compound & symmetry & method & G-modulus [GPa] & elastic modulus [GPa] & expt. \\
\hline
Rh2As & Fm-3m & r2SCAN & 80 & 213 & - \\
Cd2 Sb4 Sr3 & C2/m, No. 12 & r2SCAN & 22 & 54 & - \\
Co1 P2 Sc3 & Pnma, No. 62 & r2SCAN & 73 & 181 & - \\
vacancy-ordered double perovskite cesium hexachlorostannate & Fm$\bar{3}$m, No. 225 & r2SCAN+rVV10 & 9 & 22 & - \\
CrB-type BaPb & Cmcm & LDA & 14 & 37 & - \\
lead (Pb) & Fm$\bar{3}$m, No. 225 & r2SCAN & 11 & 29 & shear modulus 5.4 GPa (polycrystal, rolled), Young's modulus 16 GPa \\
Al2 In1 P3 & Cc, No. 9 & r2SCAN & 45 & 115 & - \\
Al1 La3 Ni1 S7 & P6$_{3}$, No. 173 & r2SCAN & 28 & 73 & - \\